r²SCAN run on low-density amorphous structure of InGaZnO₄ at 5.24 grams per cubic centimetre, Zn atom (bonded to 4 O; 3.02 Å from the defect) at an O vacancy holding one H (charge +1; as H on metal; the missing O was bonded to 2 Ga and 1 Zn; nearest metals Ga at 1.8 Å, Ga at 1.9 Å, Zn at 2.6 Å, Zn at 3.0 Å and Zn at 3.2 Å) (remark: not checked against measurements; a learned potential made the glass; without the cell's charged background, about 0.2 eV higher per unit of positive charge; with the core hole its sign may differ) finished: initial-state contribution to the Zn 1s binding energy shift from the average over Zn atoms in the defect-free film = -0.15 eV, defect-induced initial-state shift in the Zn 1s binding energy of the same atom = 0.12 eV
HISS run on C_i near the SiO₂/4H-SiC(1-100) interface, 5.7 Å into the amorphous SiO2 from interface 1, bonded to 1 O + 1 Si at charge +2, bonded to 1 O + 2 Si at charge -2, Fermi level at the VBM of 4H-SiC, against graphite (remark: one site in one model; includes a wider rearrangement of the stack; not checked against measurements) finished: formation energy of the +2 charge state = 2.91 eV, formation energy of the 0 charge state = 4.24 eV, formation energy of the -1 charge state = 8.20 eV
HSE06-D3(BJ)//r²SCAN+rVV10 run on α-cristobalite SiO₂(101) terminated by 4.9 non-geminal single silanol groups per nm², reaction O-Hf(C5H5)(NMe2)2* + OH → O-Hf(C5H5)(NMe2)(OH)* + NMe2 (ligand's substitution by a radical; following O-H* + HfCp(NMe2)3 → O-Hf(C5H5)(NMe2)2* + HNMe2; the grafted Hf is bonded to one O of the surface), 1.63 nm² cell (remark: not checked against measurements) finished: energy of the separated products relative to the separated reactants = -1.66 eV
RPBE ΔSCF on r²SCAN+rVV10 geometries run on O-precovered Ru(0001) (0.25 ML, hcp sites, 2×2), Cl atom (bonded to Zr, and to Ru of the surface; one of 2 alike) of intact adsorbed ZrCl4, coverage 0.99 per nm² (remark: its lab check passed, but had no case like this) finished: Cl 2p3/2 BE (vs. EF, one-point calibration to experiment) = 198.51 eV
r²SCAN-D4//ωB97X-D3(BJ) run on gas-phase reaction HN(CH3)2 + SiH(NH2)3 → H2 + Si(NH2)3(N(CH3)2), second reactant: a molecular model of a hydride on nitride; surface modeled: silicon nitride (remark: not checked against measurements) finished: enthalpy of activation at 298 K (singlet pathway, from separated reactants) = 92.8 kJ/mol
HSE06 on r²SCAN geometries run on heavily Al-doped 4H-SiC (P6_3mc) with 6.25% substitution on the Si sublattice (3.0×10²¹ cm⁻³), periodic array of neutral dopants, site beside 4 C (hexagonal), at the undoped r2SCAN lattice, site symmetry 3m, no spin-orbit coupling (remark: not checked against measurements; another form is close in energy, and other methods may prefer it) finished: free-hole count per dopant = 1
r²SCAN+rVV10 run on bare TiN(100), MoCl5 adsorbed on a full inhibitor layer of butylphosphonic acid (bound by BuPO3H2 → PC4H10O3* + ½ H2; 5.6 per nm²), less one molecule per cell,, 1.78 nm² cell (remark: not checked against measurements; the adsorbed precursor is ionized, so this holds only at about one per cell) finished: molecular ΔE_ads (negative for binding) = -1.73 eV
LDA run on Zr-doped Pbcn HfO₂ (50 cat.% Zr), stress-free, one quasi-random Hf16Zr16O64 cell (remark: not checked against measurements) finished: energy relative to the polar orthorhombic Pca2_1 phase = 144.3 meV per formula unit
r²SCAN+rVV10 run on amorphous organosilicate dielectric (SiCOH) averaging 0.67 methyl groups per silicon atom (simulated as Si₂₇C₁₈O₄₅H₅₄), one CH4 molecule, at one cell's lowest site, centred 2.68 Å from the nearest atom of the undisturbed glass, closest contact H to H 2.36 Å, at rest (remark: the glass is a bond-switching model) finished: 13th highest harmonic normal-mode frequency of the gas species with the glass network fixed = 120 cm⁻¹, 14th highest harmonic normal-mode frequency of the gas species with the glass network fixed = 100 cm⁻¹
r²SCAN run on non-crystalline In-Zn oxide of metal composition In:Zn = 5:1, In atom (bonded to 6 O; to 5 O without the defect; 3.30 Å from the defect) at an O vacancy holding one H (charge +1; as H on metal; the missing O was bonded to 3 In and 1 Zn; nearest metals In at 2.0 Å, Zn at 2.5 Å, In at 2.6 Å, In at 2.8 Å and In at 3.0 Å) (remark: such values missed their lab check, which had only other elements; a learned potential made the glass; the sign means little, as η is near 1) finished: QCC C_Q for In-115 = 230 MHz, ηQ = 0.94
a collision-limit estimate on PBE0-D3(BJ) run on gas-phase reaction Te(OH)2 → Te(OH) + OH (remark: not checked against measurements) finished: upper limit of log10 k∞ (k∞ in s⁻¹) at 200 °C = -12.8, upper limit of log10 k∞ (k∞ in s⁻¹) at 300 °C = -7.5, upper limit of log10 k∞ (k∞ in s⁻¹) at 400 °C = -3.8
HSE06-D3(BJ)//r²SCAN+rVV10 run on amorphous TiO₂ surface with an OH density of 4.1 nm⁻², reaction [C5H6N]* + Ru(tmm)(CO)3 → [C5H6N]Ru(tmm)(CO)2* + CO (Ru(tmm)(CO)3 = tricarbonyl(trimethylenemethane)ruthenium) at a full inhibitor layer of pyridine (bound by pyridine + H* → C5H6N*; 1.4 per nm²), less one molecule per cell,, 1.46 nm² cell (remark: not checked against measurements; an unconfirmed saddle; one patch of a glass that a learned potential made) finished: transition-state energy relative to the separated reactants = 1.30 eV, activation barrier from the adsorbed state = 2.08 eV
r²SCAN run on asymmetric 48.2° grain boundary (5 -7 1)/(-1 -1 1) (Σ15) in bcc Mo (remark: not checked against measurements) finished: GB energy = 2.16 J/m^2
LAK on r²SCAN geometries run on non-crystalline In-Zn oxide of metal composition In:Zn = 1:2, O atom (neighbours Zn at 1.97 Å (which has 4 O), Zn at 2.02 Å (4 O), In at 2.17 Å (4 O), In at 2.34 Å (6 O); 2.89 Å from the defect) at an O vacancy (charge +1; the missing O was bonded to 2 In and 2 Zn; nearest metals In at 2.0 Å, Zn at 2.3 Å, Zn at 2.5 Å, In at 2.7 Å and Zn at 3.2 Å) (remark: not checked against measurements; a learned potential made the glass; it may ionize in a larger cell; this form is never the stable one in HSE06) finished: isotropic ¹⁷O hyperfine constant a_iso = -65.2 MHz, principal value of A(¹⁷O) with the smallest magnitude = -54.1 MHz, oxygen-17 principal hyperfine parameter A of intermediate magnitude = -54.3 MHz, ¹⁷O hyperfine tensor eigenvalue of greatest magnitude = -87.4 MHz
LAK on r²SCAN geometries run on non-crystalline Ga-Zn oxide of metal composition Ga:Zn = 1:1, O atom (bonded to 1 Ga and 2 Zn; 1.52 Å from the defect) at interstitial H (charge +1; as a hydroxyl; nearest metals Ga at 2.4 Å, Ga at 2.5 Å, Ga at 2.5 Å, Zn at 2.6 Å and Zn at 2.7 Å) (remark: such values missed their lab check; a learned potential made the glass) finished: ¹⁷O quadrupole coupling constant (C_Q) = 3.29 MHz
optB88-vdW//rev-vdW-DF2 run on CH₂NCH* → CH₂N* + CH* on Si-terminated tetragonal WSi₂(112) (remark: the same calculation in rev-vdW-DF2 missed its lab check; the barrier may be too low, as DFT didn't follow the whole path) finished: activation energy from the adsorbed reactant = 1.47 eV
r²SCAN-D4//ωB97X-D3(BJ) run on gas-phase dissociative ionization e⁻ + Fe(OH)(Me-amd) → Fe(Me-amd)⁺ + OH + 2 e⁻, Me-amd: N,N'-dimethylacetamidinato (remark: not checked against measurements) finished: thermochemical threshold Eth(0 K) = 10.49 eV
transition-state theory on rev-vdW-DF2//r²SCAN+rVV10 run on Si(100) (2×1) reconstructed surface with every dimer atom capped by one H, reaction [C4H9O3P]H* + MoCl5 → [C4H9O3P]MoCl4* + HCl at a full inhibitor layer of butylphosphonic acid (bound by BuPO3H2 + H* → PC4H10O3* + H2; 5.1 per nm²), 1.18 nm² cell, gas at 10 Pa (remark: not checked against measurements; from a constrained structure, not a true saddle; its electronic state is in doubt; the true top may be higher; with estimated vibrations) finished: Arrhenius activation energy referenced to the adsorbed state at 400 °C = 2.71 eV, log10(k/s⁻¹) from the adsorbed state at 400 °C = -7.5, log10 of the probability of reaction per gas-surface collision at 400 °C = -20.0
r²SCAN run on one H atom captured in an O vacancy in a-InGaZnO_x (In:Ga:Zn = 4:1:1), charge +1, with H bonded to In at 1.94 Å, In at 2.01 Å, and 2.73 Å from the nearest O (remark: a learned potential made the glass; this method's wavenumbers just missed their lab check) finished: harmonic ν_max of H = 1185 cm⁻¹, Bader charge of H = -0.48 e
r²SCAN+rVV10 run on restructured amorphous Si₃N₄ surface bearing NH₂ and NH following exchange of 1.7 NH₂ per nm² for fluorine, 1.16 nm² cell (remark: one patch of a glass that a learned potential made) finished: average Bader charge, before surface modification, on surface Si atoms that receive 1 added F = 3.19 e, Q_Bader (mean, after modification) of surface Si bonded to 1 added F = 3.23 e, initial mean bond distance to back-bonded N neighbours, intact bonds, for surface Si that takes up 1 added F = 1.767 Å, average backbond length to N after the modification for surface Si bound to 1 of the added F (intact backbonds only) = 1.750 Å
LDA run on monoclinic P21/c Hf₀.₅Zr₀.₅O₂ doped with 6.25% Ti on the cation sites, clamped to the polar phase's (001) plane at +1% biaxial strain, in its own lowest orientation, one quasi-random Hf15Zr15Ti2O64 cell (remark: not checked against measurements) finished: min(apc, bpc, cpc) = 5.026 Å, intermediate-length cell edge in the pseudocubic setting = 5.163 Å, longest pseudocubic lattice constant = 5.237 Å
HSE06-D3(BJ)//r²SCAN+rVV10 run on amorphous Al₂O₃ surface with an OH density of 7.2 nm⁻², reaction O-H* + Mo(NMe2)4 → O-Mo(NMe2)3* + HNMe2 (Mo(NMe2)4 = tetrakis(dimethylamido)molybdenum) at a full inhibitor layer of bis(dimethylamino)dimethylsilane (bound by SiMe2(NMe2)2 + H* → SiC4H12N* + C2H7N; 1.8 per nm²), 1.11 nm² cell (remark: not checked against measurements; its electronic state is in doubt; one patch of a glass that a learned potential made; the slab has a lower form) finished: final-state energy with products adsorbed, relative to reactants at infinite separation = 0.08 eV
r²SCAN+rVV10 run on initially bare m-HfO₂(-111) after substitution of 5.3 O/nm² by 2 Cl per O removed, 1.31 nm² cell (remark: a rebuilt layer, which a real surface needn't reach) finished: number of back bonds broken in the simulation cell = 1
HSE run on oxygen vacancy in an O-excess (1.1 nm⁻²) stack of amorphous SiO₂ between Ru(0001) electrodes, 8.0 Å from the electrode's outer plane at interface 2, in the amorphous SiO2, at a site bonded to 2 Si, 10.5×10¹³ per cm² (remark: one site in one model; run without spin) finished: charge state of the defect when the electrode sets the Fermi level = 0.00 e, electron transfer to the electrode from the defect (QTAIM/Bader), number of electrons = -0.01, shortest Si···Si distance across the vacancy site = 2.45 Å